According to r2SCAN, La2O3 (space group P-3m1) (A-type structure, in tension along [2-1-10], other stresses relaxed) (remark: on a k-mesh that may miss the band edges) has a calculated E_gap (tensile strain = 0%) of 4.22 eV, a calculated E_gap (tensile strain = 1%) of 4.20 eV, a calculated E_gap (tensile strain = 2.5%) of 4.16 eV and a calculated E_gap (tensile strain = 5%) of 4.12 eV.
According to r2SCAN, decohesion between adjacent (100) planes in ZnTe (space group F-43m) (cut between atomic planes 1.53 Å apart, with Zn outermost on one side and Te on the other) (remark: on a k-mesh that may miss the band edges) has a calculated band gap at a rigid opening of 1.05 Å of 0.22 eV, a calculated band gap at a rigid opening of 1.4 Å of 0.00 eV, a calculated band gap at a rigid opening of 1.9 Å of 0.00 eV, a calculated band gap at a rigid opening of 2.6 Å of 0.00 eV and a calculated band gap at a rigid opening of 3.6 Å of 0.00 eV.